DFT results

According to vdW-DF2, PbBiO2Cl [Cmcm] has an E_form of -1.51 eV per atom.